Relaxed structures from a DFT study of F on O's site next to Hf on Y's site in Y2O3 (Ia-3)

They can include metastable forms and reference structures, such as a clean host or a free molecule. Learned potentials proposed many of the starting structures, and made any amorphous part.

A periodic cell (FHfO95Y63, charge +2), relaxed in HSE06:
160
Lattice="0 -10.5872 -10.5872 10.5872 0 10.5872 -10.5872 -10.5872 0" pbc="T T T"
O -1.592 -11.855 -9.427
O -4.135 -14.29 -9.321
O -6.563 -17.062 -8.982
Y -7.95 -18.516 -7.95
Y -4.953 -15.874 -7.938
Y -2.651 -13.237 -7.939
Y -0.344 -10.591 -7.937
O -6.567 -14.725 -6.9
O -4.022 -11.75 -6.897
O 1.3 -9.429 -6.891
O -6.34 -19.797 -6.639
O -4.156 -17.503 -6.569
O -1.155 -12.196 -6.568
O -8.956 -17.165 -6.461
O -3.692 -14.619 -6.455
O -1.591 -9.32 -6.452
Y -5.295 -13.233 -5.639
Y -0.011 -7.929 -5.647
Y -2.652 -16.224 -5.285
Y -7.939 -15.528 -5.289
Y -2.647 -10.935 -5.294
Y 2.59 -10.182 -5.228
Y -0.003 -13.236 -4.957
Y -5.266 -18.534 -4.939
O -6.891 -17.166 -4.152
O 1.644 -11.851 -4.177
O -3.688 -19.903 -4.124
O -1.6 -14.613 -4.143
O -3.688 -9.32 -4.126
O -1.163 -17.483 -4.022
O -6.455 -14.277 -4.014
O -4.134 -12.191 -4.019
O 1.166 -8.981 -4.027
O -1.154 -6.9 -4.026
O -4.032 -17.052 -3.693
O -9.319 -14.713 -3.684
O 1.278 -14.719 -3.706
O -1.253 -11.754 -3.695
O 4.02 -9.421 -3.71
Y -2.64 -13.238 -2.656
Y -2.645 -7.939 -2.65
Y -2.639 -18.527 -2.635
Y -5.639 -15.877 -2.647
Y -0.34 -15.881 -2.649
Y -7.943 -13.234 -2.64
Y 2.653 -13.238 -2.642
Y -4.947 -10.588 -2.647
Y 0.344 -10.593 -2.636
Y 5.642 -10.587 -2.635
Y 2.653 -7.927 -2.631
Y -0.344 -5.291 -2.648
O -1.26 -20.011 -1.596
O 1.274 -17.036 -1.598
O -4.03 -14.711 -1.599
O 4.023 -11.744 -1.612
O -1.267 -9.443 -1.606
O 1.271 -6.456 -1.606
O -6.557 -11.745 -1.548
O -1.159 -14.281 -1.271
O -9.421 -12.178 -1.254
O 1.159 -12.196 -1.285
O 6.451 -8.984 -1.267
O 4.136 -6.895 -1.27
O -1.161 -3.685 -1.272
O -1.601 -17.149 -1.155
O 3.691 -14.612 -1.168
O -3.68 -11.863 -1.16
O 6.899 -11.854 -1.167
O 1.602 -9.317 -1.163
O -4.123 -8.991 -1.244
O -1.602 -6.567 -1.161
O -6.891 -14.599 -1.13
Y -0.001 -18.527 -0.342
Y -5.266 -13.234 -0.345
Y 5.296 -13.234 -0.346
Y -0.003 -7.94 -0.345
Y 2.644 -16.22 -0.004
Y -2.644 -15.54 -0.006
Y -7.947 -10.92 -0.003
Y 2.649 -10.932 0.003
Y -2.628 -10.254 -0.029
Y 7.942 -10.239 0.004
Y 2.653 -5.657 -0.008
Y -2.647 -4.952 -0.005
Y 0.004 -13.236 0.34
Y -5.292 -7.908 0.32
Y -0.021 -2.643 0.335
Y 5.296 -7.947 0.352
O 1.611 -4.027 1.146
O 1.596 -14.618 1.156
O -1.614 -11.857 1.153
O -6.817 -9.362 1.222
O 3.686 -9.315 1.16
O -3.69 -6.596 1.153
O 6.897 -6.561 1.164
O 1.183 -17.509 1.283
O -4.148 -14.277 1.273
O 4.132 -12.193 1.268
O -1.199 -8.986 1.269
O 9.436 -8.984 1.277
O 1.149 -6.9 1.271
O -6.344 -12.062 1.42
O -1.284 -14.709 1.615
O 1.259 -11.746 1.601
O 6.566 -9.427 1.608
O 4.019 -6.445 1.616
O -1.267 -4.139 1.598
O 1.304 -1.174 1.617
O -4.096 -9.516 1.664
Y 0.348 -15.875 2.649
Y -2.65 -13.232 2.608
Y 2.646 -13.23 2.647
Y -0.354 -10.586 2.647
Y 4.947 -10.589 2.649
Hf -5.575 -10.509 2.555
Y 7.941 -7.945 2.647
Y 0.329 -5.314 2.643
Y 5.642 -5.309 2.638
Y 2.604 -2.734 2.572
Y -2.633 -7.923 2.668
Y 2.644 -7.949 2.652
O -4.204 -11.664 3.625
O 1.259 -9.431 3.695
O -1.285 -6.46 3.686
O 9.327 -6.452 3.69
O 4.034 -4.08 3.683
O 1.147 -14.277 4.024
O -1.224 -12.184 4.018
O 4.132 -8.982 4.027
O 6.457 -6.885 4.027
O 1.181 -3.674 3.994
O 3.686 -11.859 4.136
O -1.619 -9.315 4.136
O 1.593 -6.557 4.137
O 6.91 -3.997 4.145
F 3.639 -1.287 4.147
Y 0.002 -7.945 4.96
Y 5.356 -2.714 4.967
Y -2.658 -10.916 5.299
Y 2.648 -10.245 5.296
Y 7.953 -5.645 5.3
Y 2.647 -4.951 5.292
Y -0.008 -13.229 5.636
Y 5.296 -7.944 5.64
O 1.6 -11.858 6.461
O 3.692 -6.558 6.451
O 8.983 -4.019 6.453
O 4.149 -3.68 6.545
O 6.455 -1.604 6.536
O 1.159 -8.98 6.575
O -1.279 -11.724 6.887
O 4.024 -9.432 6.908
O 6.569 -6.453 6.9
Y 0.346 -10.585 7.941
Y 2.647 -7.936 7.934
Y 4.955 -5.294 7.939
Y 7.946 -2.644 7.943
O 6.566 -4.132 8.977
O 4.142 -6.898 9.321
O 1.632 -9.312 9.459

A periodic cell (FHfO95Y63), relaxed in HSE06:
160
Lattice="0 -10.5872 -10.5872 10.5872 0 10.5872 -10.5872 -10.5872 0" pbc="T T T"
O -1.606 -11.859 -9.43
O -4.136 -14.277 -9.314
O -6.573 -17.044 -8.978
Y -4.956 -15.888 -7.951
Y -7.943 -18.523 -7.926
Y -2.653 -13.234 -7.938
Y -0.34 -10.595 -7.945
O -6.568 -14.683 -6.902
O -4.057 -11.743 -6.885
O 1.258 -9.431 -6.887
O -4.132 -17.484 -6.566
O -1.172 -12.192 -6.56
O -6.456 -19.566 -6.537
O -8.999 -17.142 -6.44
O -3.698 -14.604 -6.437
O -1.622 -9.32 -6.439
Y -5.299 -13.209 -5.609
Y -0.004 -7.944 -5.639
Y -2.645 -16.226 -5.298
Y -7.94 -15.533 -5.301
Y -2.667 -10.935 -5.272
Y 2.646 -10.239 -5.293
Y -5.292 -18.53 -4.947
Y 0.001 -13.235 -4.948
O -3.687 -19.908 -4.138
O -6.896 -17.153 -4.139
O -1.592 -14.624 -4.13
O 1.607 -11.86 -4.138
O -3.759 -9.323 -4.112
O -1.129 -17.516 -4.018
O -6.444 -14.3 -4.036
O -4.113 -12.214 -4.003
O 1.161 -8.98 -4.022
O -1.145 -6.881 -4.035
O -4.013 -17.042 -3.695
O -9.319 -14.697 -3.712
O 1.277 -14.726 -3.687
O -1.266 -11.745 -3.685
O 4.026 -9.431 -3.682
Y -7.903 -13.233 -2.672
Y -2.629 -7.94 -2.652
Y 2.651 -7.942 -2.651
Y -0.338 -5.283 -2.652
Y -2.653 -18.532 -2.646
Y -5.636 -15.893 -2.65
Y -0.332 -15.89 -2.645
Y -2.642 -13.236 -2.642
Y 2.651 -13.228 -2.646
Y -4.977 -10.59 -2.576
Y 0.359 -10.588 -2.649
Y 5.641 -10.588 -2.648
O -1.299 -20.029 -1.625
O 1.29 -17.064 -1.606
O -4.015 -14.737 -1.603
O -6.52 -11.903 -1.619
O 4.028 -11.733 -1.594
O -1.226 -9.423 -1.612
O 1.275 -6.448 -1.61
F -6.512 -9.36 -1.368
O -1.145 -14.287 -1.266
O -9.409 -12.181 -1.329
O 1.164 -12.189 -1.266
O 6.445 -8.984 -1.265
O -3.986 -8.949 -1.251
O 4.138 -6.91 -1.267
O -1.152 -3.68 -1.277
O -1.61 -17.151 -1.167
O -6.906 -14.648 -1.178
O 6.9 -11.856 -1.16
O 1.625 -9.313 -1.154
O -1.588 -6.552 -1.167
O 3.683 -14.566 -1.15
O -3.685 -11.855 -1.148
Y 0.006 -7.938 -0.355
Y -0.025 -18.522 -0.33
Y -5.293 -13.268 -0.346
Y 5.296 -13.226 -0.337
Y -7.868 -10.879 -0.073
Y 2.653 -16.201 0.009
Y -2.642 -15.543 0.001
Y 2.648 -10.929 0.001
Y -2.623 -10.23 -0.004
Y 7.933 -10.245 0
Y 2.645 -5.645 -0.006
Y -2.649 -4.954 0.001
Y -0.003 -13.232 0.345
Y -5.341 -8.001 0.282
Y 5.29 -7.945 0.349
Y 0.018 -2.627 0.328
O -3.7 -6.571 1.149
O 1.604 -4.022 1.15
O 1.602 -14.591 1.171
O -1.594 -11.86 1.173
O 3.681 -9.315 1.186
O 6.896 -6.575 1.155
O 1.149 -17.472 1.274
O -4.13 -14.297 1.278
O -6.441 -12.185 1.258
O 4.139 -12.182 1.304
O -6.935 -9.326 1.258
O -1.141 -8.984 1.278
O 9.411 -8.989 1.276
O 1.157 -6.903 1.277
O -1.271 -14.723 1.605
O 1.269 -11.73 1.605
O -4.03 -9.438 1.598
O 6.543 -9.438 1.619
O 4.016 -6.466 1.618
O -1.268 -4.126 1.603
O 1.28 -1.142 1.569
Y 0.337 -15.884 2.648
Y -2.655 -13.238 2.643
Y 2.622 -13.229 2.649
Y 7.938 -7.952 2.648
Y -2.661 -7.938 2.63
Y 2.636 -7.932 2.647
Y 0.343 -5.283 2.644
Y 5.636 -5.295 2.644
Y 2.646 -2.629 2.627
Y -5.649 -10.581 2.655
Y -0.353 -10.601 2.65
Y 4.929 -10.577 2.662
O -4.023 -11.752 3.695
O -1.262 -6.461 3.694
O 9.302 -6.457 3.681
O 4.018 -4.14 3.685
O 1.318 -9.486 3.761
O 1.151 -14.274 4.018
O -1.167 -12.2 4.018
O 6.424 -6.924 4.012
O 1.164 -3.691 4.024
O -1.582 -9.319 4.138
O 4.024 -9.032 4.094
O 1.601 -6.572 4.135
O 6.892 -4.035 4.133
O 3.684 -1.272 4.134
O 3.586 -11.778 4.194
Y 5.288 -2.649 4.942
Y 0.009 -7.941 4.955
Y -2.65 -10.936 5.291
Hf 2.598 -10.286 5.25
Y 7.941 -5.639 5.294
Y 2.648 -4.96 5.3
Y -0.006 -13.234 5.621
Y 5.29 -7.936 5.611
O 1.66 -11.78 6.329
O 8.982 -4.018 6.439
O 1.307 -9.052 6.497
O 3.696 -6.617 6.477
O 4.128 -3.694 6.555
O 6.455 -1.608 6.563
O -1.25 -11.749 6.885
O 6.566 -6.453 6.881
Y 0.347 -10.573 7.932
Y 4.96 -5.275 7.938
Y 7.946 -2.644 7.942
Y 2.703 -7.984 8.05
O 6.57 -4.121 8.984
O 4.153 -6.762 9.339
O 1.469 -9.321 9.437

A periodic cell (FHfO95Y63, charge -1, net moment 1 μB), relaxed in HSE06:
160
Lattice="0 -10.5872 -10.5872 10.5872 0 10.5872 -10.5872 -10.5872 0" pbc="T T T"
O -1.609 -11.855 -9.424
O -4.135 -14.274 -9.308
O -6.562 -17.04 -8.969
Y -7.944 -18.528 -7.937
Y -4.958 -15.874 -7.933
Y -2.651 -13.237 -7.936
Y -0.35 -10.591 -7.938
O -6.58 -14.684 -6.883
O -4.037 -11.749 -6.886
O 1.262 -9.435 -6.901
O -6.456 -19.572 -6.566
O -4.137 -17.487 -6.563
O -1.171 -12.185 -6.563
O -8.982 -17.176 -6.444
O -3.698 -14.609 -6.447
O -1.616 -9.322 -6.444
Y -5.298 -13.239 -5.624
Y -0.004 -7.943 -5.641
Y -2.659 -16.246 -5.299
Y -7.948 -15.542 -5.297
Y -2.652 -10.943 -5.29
Y 2.643 -10.235 -5.296
Y -5.297 -18.536 -4.948
Y 0.007 -13.218 -4.941
O -1.593 -14.631 -4.159
O -3.717 -19.92 -4.128
O -6.902 -17.157 -4.14
O 1.609 -11.827 -4.137
O -3.732 -9.337 -4.13
O -1.255 -17.55 -4.037
O -6.439 -14.289 -4.015
O -4.114 -12.214 -4.004
O 1.155 -8.972 -4.027
O -1.155 -6.898 -4.027
O -4.045 -17.051 -3.686
O -9.302 -14.682 -3.693
O -1.271 -11.743 -3.686
O 4.016 -9.436 -3.686
O 1.259 -14.617 -3.648
Y -5.636 -15.891 -2.651
Y -0.298 -15.949 -2.732
Y 2.642 -7.937 -2.652
Y -0.339 -5.264 -2.673
Y -2.664 -18.548 -2.648
Y -2.609 -13.277 -2.648
Y -7.912 -13.244 -2.636
Y 2.653 -13.211 -2.638
Y -4.851 -10.641 -2.575
Y 0.35 -10.579 -2.645
Y 5.637 -10.601 -2.645
Y -2.639 -7.933 -2.643
O -1.261 -20.032 -1.606
O -4.017 -14.729 -1.615
O -6.528 -11.726 -1.607
O 4.033 -11.733 -1.577
O -1.265 -9.425 -1.605
O 1.275 -6.436 -1.627
O 1.253 -16.999 -1.507
O -1.146 -14.304 -1.291
O -9.412 -12.179 -1.28
O 1.156 -12.178 -1.288
O 6.444 -9.003 -1.259
O 4.137 -6.903 -1.277
O -1.149 -3.68 -1.275
O -1.604 -17.177 -1.175
O -6.88 -14.607 -1.152
O 6.904 -11.862 -1.155
O 1.611 -9.304 -1.161
O -4.102 -8.988 -1.249
O -1.604 -6.554 -1.17
O 3.697 -14.592 -1.142
O -3.651 -11.869 -1.144
Y -0.006 -18.527 -0.332
Y -5.284 -13.246 -0.34
Y 5.287 -13.222 -0.317
Y 0 -7.936 -0.34
Y 2.652 -16.198 0.033
Y -2.631 -15.557 -0.023
Y -7.933 -10.906 -0.02
Y 2.644 -10.919 0.007
Y 7.938 -10.248 -0.002
Y 2.645 -5.635 -0.016
Y -2.646 -4.945 -0.001
Y -2.598 -10.232 0.053
Y -0.011 -13.239 0.322
Y -5.295 -7.929 0.333
Y 5.298 -7.943 0.341
Y 0.001 -2.632 0.338
O -6.902 -9.307 1.146
O 1.605 -4.006 1.141
O 1.578 -14.596 1.184
O -1.608 -11.877 1.18
O 3.709 -9.306 1.172
O 1.173 -6.875 1.236
O -3.689 -6.558 1.161
O 6.908 -6.579 1.156
O 1.158 -17.501 1.291
O -4.164 -14.308 1.25
O -6.459 -12.185 1.255
O 4.12 -12.173 1.326
O -1.144 -8.969 1.277
O 9.423 -8.987 1.276
O 1.248 -11.734 1.511
O -1.292 -14.743 1.589
O -4.023 -9.423 1.615
O 6.559 -9.437 1.622
O 4.04 -6.438 1.571
O -1.273 -4.117 1.594
O 1.27 -1.137 1.586
Y 0.326 -15.895 2.64
Y -2.687 -13.246 2.628
Y -5.647 -10.586 2.643
Y 2.67 -7.899 2.639
Y 7.938 -7.945 2.645
Y 0.354 -5.278 2.626
Y 5.622 -5.292 2.644
Y 2.526 -13.156 2.72
Y 4.936 -10.571 2.676
Y -2.607 -7.965 2.664
Y 2.645 -2.65 2.651
Y -0.281 -10.69 2.787
O 1.272 -9.295 3.62
O -4.071 -11.755 3.684
O 9.3 -6.464 3.691
O -1.25 -6.437 3.693
O 4.003 -4.14 3.683
O 1.127 -14.371 4.03
O -1.314 -12.285 4.036
O 6.422 -6.931 4.015
O 1.649 -6.506 4.025
O 1.142 -3.67 4.025
O 4.013 -9.062 4.12
O 6.863 -4.047 4.129
O 3.669 -1.269 4.13
O 3.681 -11.799 4.231
O -1.589 -9.329 4.165
Y 5.267 -2.664 4.946
Hf 2.278 -10.503 5.007
Y 0.082 -7.84 4.983
Y -2.658 -10.943 5.287
Y 7.948 -5.622 5.298
Y 2.572 -4.98 5.352
Y 0.07 -13.134 5.548
Y 5.297 -7.934 5.603
O 1.293 -9.172 6.403
O 3.771 -6.566 6.421
O 8.976 -4.023 6.441
O 1.761 -11.818 6.492
O 4.122 -3.695 6.576
O 6.447 -1.619 6.567
O -1.235 -11.741 6.892
O 6.58 -6.459 6.892
F 4.14 -9.27 7.186
Y 0.378 -10.585 7.926
Y 2.503 -7.776 7.853
Y 4.962 -5.287 7.945
Y 7.961 -2.648 7.92
O 6.569 -4.128 8.99
O 4.105 -6.872 9.302
O 1.594 -9.279 9.365

A periodic cell (FHfO95Y63, charge +2), relaxed in DD-r2SCAN (26.7% exact exchange):
160
Lattice="0 -10.5661 -10.5661 10.5661 0 10.5661 -10.5661 -10.5661 0" pbc="T T T"
O -1.59 -11.831 -9.409
O -4.127 -14.261 -9.304
O -6.55 -17.03 -8.964
Y -7.932 -18.481 -7.933
Y -4.945 -15.843 -7.923
Y -2.646 -13.21 -7.925
Y -0.342 -10.57 -7.922
O -6.555 -14.696 -6.887
O -4.015 -11.726 -6.884
O 1.299 -9.412 -6.879
O -6.326 -19.758 -6.626
O -4.149 -17.469 -6.558
O -1.153 -12.172 -6.556
O -8.939 -17.132 -6.447
O -3.686 -14.59 -6.443
O -1.587 -9.302 -6.44
Y -5.285 -13.206 -5.626
Y -0.01 -7.913 -5.634
Y -2.648 -16.19 -5.276
Y -7.924 -15.499 -5.279
Y -2.642 -10.912 -5.284
Y 2.589 -10.166 -5.222
Y -0.003 -13.211 -4.95
Y -5.257 -18.498 -4.933
O 1.644 -11.831 -4.173
O -3.681 -19.863 -4.116
O -6.879 -17.132 -4.145
O -1.598 -14.584 -4.136
O -3.681 -9.302 -4.118
O -1.162 -17.448 -4.015
O -6.443 -14.248 -4.006
O -4.127 -12.167 -4.012
O 1.164 -8.965 -4.021
O -1.152 -6.887 -4.019
O -4.026 -17.018 -3.686
O -9.301 -14.682 -3.677
O 1.274 -14.691 -3.699
O -1.25 -11.731 -3.689
O 4.013 -9.404 -3.705
Y -2.636 -13.211 -2.651
Y -2.635 -18.489 -2.63
Y -5.626 -15.846 -2.642
Y -0.339 -15.849 -2.644
Y -7.927 -13.206 -2.635
Y 2.646 -13.213 -2.637
Y -4.94 -10.568 -2.642
Y 0.341 -10.572 -2.634
Y 5.628 -10.565 -2.63
Y -2.64 -7.923 -2.645
Y 2.646 -7.912 -2.627
Y -0.343 -5.28 -2.643
O -1.259 -19.971 -1.593
O 1.27 -17.002 -1.595
O -4.023 -14.682 -1.596
O 4.014 -11.721 -1.61
O -1.265 -9.424 -1.604
O 1.268 -6.443 -1.604
O -6.545 -11.721 -1.545
O -1.158 -14.251 -1.269
O -9.402 -12.153 -1.251
O 1.155 -12.172 -1.283
O 6.437 -8.965 -1.265
O 4.127 -6.882 -1.267
O -1.159 -3.677 -1.27
O -1.599 -17.114 -1.153
O 3.683 -14.583 -1.166
O -3.674 -11.839 -1.158
O 6.885 -11.83 -1.164
O 1.598 -9.299 -1.162
O -4.116 -8.973 -1.242
O -1.6 -6.554 -1.159
O -6.879 -14.569 -1.128
Y -0.002 -18.489 -0.34
Y -5.258 -13.207 -0.342
Y 5.285 -13.207 -0.344
Y -0.004 -7.925 -0.343
Y 2.639 -16.186 -0.004
Y -2.64 -15.51 -0.005
Y -7.931 -10.895 -0.003
Y 2.642 -10.909 0.002
Y -2.625 -10.236 -0.028
Y 7.926 -10.22 0.004
Y 2.646 -5.644 -0.008
Y -2.643 -4.944 -0.006
Y 0.002 -13.209 0.337
Y -5.282 -7.895 0.318
Y 5.285 -7.929 0.349
Y -0.021 -2.638 0.332
O -3.683 -6.583 1.15
O 1.607 -4.019 1.143
O 1.593 -14.588 1.154
O -1.613 -11.832 1.151
O -6.802 -9.347 1.224
O 3.677 -9.296 1.157
O 6.883 -6.547 1.162
O 1.181 -17.475 1.28
O -4.141 -14.247 1.272
O 4.123 -12.169 1.264
O -1.198 -8.968 1.265
O 9.417 -8.965 1.274
O 1.146 -6.886 1.268
O -6.33 -12.038 1.417
O -1.282 -14.68 1.612
O 1.256 -11.722 1.597
O 6.552 -9.408 1.605
O 4.01 -6.431 1.613
O -1.265 -4.13 1.594
O 1.302 -1.17 1.614
O -4.091 -9.499 1.663
Y 0.345 -15.844 2.642
Y -2.647 -13.204 2.605
Y 2.64 -13.203 2.641
Y -0.352 -10.565 2.641
Y 4.938 -10.568 2.643
Hf -5.565 -10.491 2.552
Y 2.637 -7.932 2.646
Y 7.925 -7.928 2.642
Y 0.326 -5.302 2.637
Y 5.628 -5.297 2.634
Y 2.602 -2.724 2.566
Y -2.63 -7.909 2.661
O -4.196 -11.639 3.616
O 1.255 -9.412 3.687
O -1.283 -6.447 3.677
O 9.307 -6.439 3.683
O 4.026 -4.068 3.675
O 1.145 -14.248 4.016
O -1.222 -12.16 4.01
O 4.123 -8.963 4.019
O 6.443 -6.871 4.02
O 1.18 -3.665 3.986
O 3.677 -11.835 4.128
O -1.617 -9.296 4.126
O 1.59 -6.543 4.128
O 6.894 -3.988 4.137
F 3.642 -1.274 4.122
Y 0 -7.928 4.951
Y 5.343 -2.704 4.958
Y -2.654 -10.892 5.288
Y 2.642 -10.225 5.286
Y 7.936 -5.631 5.289
Y 2.641 -4.942 5.281
Y -0.009 -13.201 5.622
Y 5.285 -7.928 5.627
O 1.597 -11.833 6.448
O 3.684 -6.544 6.438
O 8.963 -4.011 6.439
O 4.139 -3.671 6.531
O 6.44 -1.599 6.522
O 1.155 -8.961 6.561
O -1.277 -11.7 6.873
O 4.015 -9.412 6.894
O 6.556 -6.44 6.887
Y 0.343 -10.563 7.926
Y 2.64 -7.919 7.917
Y 4.946 -5.283 7.923
Y 7.93 -2.638 7.927
O 6.553 -4.123 8.958
O 4.133 -6.886 9.302
O 1.629 -9.292 9.44

A periodic cell (FHfO95Y63), relaxed in DD-r2SCAN (26.7% exact exchange):
160
Lattice="0 -10.5661 -10.5661 10.5661 0 10.5661 -10.5661 -10.5661 0" pbc="T T T"
O -1.604 -11.834 -9.41
O -4.129 -14.248 -9.295
O -6.561 -17.01 -8.96
Y -7.929 -18.485 -7.909
Y -4.949 -15.856 -7.934
Y -2.649 -13.207 -7.921
Y -0.338 -10.573 -7.928
O -6.555 -14.652 -6.887
O -4.05 -11.719 -6.87
O 1.254 -9.411 -6.872
O -4.125 -17.449 -6.552
O -6.445 -19.526 -6.522
O -1.17 -12.167 -6.545
O -8.982 -17.106 -6.426
O -3.692 -14.574 -6.423
O -1.62 -9.301 -6.426
Y -5.29 -13.182 -5.595
Y -0.005 -7.927 -5.625
Y -2.641 -16.192 -5.287
Y -7.925 -15.503 -5.289
Y -2.662 -10.911 -5.26
Y 2.64 -10.219 -5.281
Y -5.282 -18.492 -4.938
Y 0 -13.208 -4.938
O -3.681 -19.868 -4.128
O -6.884 -17.117 -4.13
O -1.59 -14.595 -4.12
O 1.603 -11.835 -4.128
O -3.75 -9.303 -4.104
O -1.129 -17.481 -4.009
O -6.433 -14.269 -4.027
O -4.107 -12.186 -3.993
O 1.157 -8.961 -4.013
O -1.144 -6.866 -4.026
O -4.006 -17.007 -3.686
O -9.301 -14.666 -3.703
O 1.274 -14.695 -3.678
O -1.264 -11.721 -3.676
O 4.017 -9.411 -3.673
Y -7.891 -13.206 -2.666
Y -2.65 -18.493 -2.639
Y -5.624 -15.86 -2.643
Y -0.33 -15.858 -2.638
Y -2.639 -13.209 -2.635
Y 2.645 -13.201 -2.64
Y -4.973 -10.565 -2.569
Y 0.355 -10.566 -2.642
Y 5.627 -10.566 -2.641
Y -2.624 -7.924 -2.647
Y 2.644 -7.925 -2.644
Y -0.336 -5.271 -2.646
O -1.297 -19.988 -1.621
O 1.286 -17.031 -1.603
O -4.009 -14.707 -1.599
O -6.509 -11.877 -1.616
O 4.019 -11.71 -1.59
O -1.225 -9.403 -1.608
O 1.272 -6.434 -1.606
F -6.499 -9.343 -1.352
O -1.144 -14.257 -1.262
O -9.393 -12.156 -1.326
O 1.161 -12.164 -1.262
O 6.431 -8.965 -1.261
O 4.128 -6.896 -1.263
O -1.151 -3.672 -1.273
O -1.607 -17.116 -1.164
O -6.895 -14.618 -1.175
O 6.886 -11.831 -1.157
O 1.621 -9.294 -1.15
O -3.982 -8.931 -1.249
O -1.586 -6.538 -1.164
O 3.675 -14.538 -1.147
O -3.679 -11.831 -1.143
Y 0.005 -7.921 -0.351
Y -0.025 -18.485 -0.327
Y -5.284 -13.24 -0.343
Y 5.285 -13.2 -0.334
Y -7.852 -10.854 -0.072
Y 2.647 -16.167 0.009
Y -2.637 -15.512 0.002
Y 2.642 -10.905 0.002
Y -2.619 -10.211 -0.003
Y 7.916 -10.226 0.001
Y 2.638 -5.631 -0.004
Y -2.645 -4.945 0.002
Y -0.003 -13.204 0.344
Y -5.333 -7.987 0.28
Y 5.278 -7.928 0.348
Y 0.017 -2.621 0.326
O -3.694 -6.559 1.147
O 1.6 -4.013 1.149
O 1.598 -14.562 1.17
O -1.591 -11.835 1.171
O 3.672 -9.296 1.185
O 6.881 -6.561 1.154
O 1.145 -17.437 1.272
O -4.122 -14.268 1.276
O -6.429 -12.161 1.257
O 4.13 -12.157 1.302
O -6.924 -9.307 1.258
O -1.139 -8.964 1.277
O 9.391 -8.971 1.274
O 1.154 -6.889 1.276
O -1.27 -14.692 1.603
O 1.266 -11.706 1.604
O -4.023 -9.42 1.595
O 6.529 -9.418 1.617
O 4.007 -6.453 1.616
O -1.267 -4.117 1.601
O 1.277 -1.139 1.566
Y 0.334 -15.851 2.644
Y -2.651 -13.21 2.638
Y 2.617 -13.201 2.645
Y -0.35 -10.578 2.647
Y -2.657 -7.922 2.626
Y 2.628 -7.917 2.643
Y 7.922 -7.935 2.643
Y 0.339 -5.272 2.64
Y 5.621 -5.284 2.64
Y 2.639 -2.623 2.623
Y -5.637 -10.56 2.651
Y 4.919 -10.555 2.658
O -4.016 -11.728 3.689
O -1.261 -6.448 3.687
O 9.283 -6.443 3.674
O 4.009 -4.132 3.678
O 1.315 -9.469 3.757
O 1.149 -14.244 4.012
O -1.166 -12.174 4.011
O 6.41 -6.91 4.004
O 1.16 -3.683 4.017
O -1.58 -9.3 4.131
O 4.012 -9.014 4.088
O 1.597 -6.559 4.127
O 6.877 -4.026 4.126
O 3.675 -1.269 4.127
O 3.577 -11.752 4.187
Y 0.01 -7.926 4.95
Y 5.276 -2.643 4.935
Hf 2.595 -10.264 5.244
Y -2.646 -10.912 5.281
Y 7.924 -5.625 5.283
Y 2.642 -4.952 5.291
Y -0.007 -13.206 5.609
Y 5.278 -7.921 5.599
O 1.655 -11.755 6.316
O 8.962 -4.009 6.427
O 1.306 -9.033 6.484
O 3.687 -6.603 6.465
O 4.119 -3.685 6.542
O 6.441 -1.605 6.551
O -1.249 -11.724 6.872
O 6.551 -6.44 6.868
Y 0.343 -10.552 7.916
Y 4.95 -5.264 7.923
Y 7.929 -2.638 7.927
Y 2.698 -7.97 8.035
O 6.556 -4.112 8.966
O 4.143 -6.751 9.32
O 1.468 -9.303 9.417
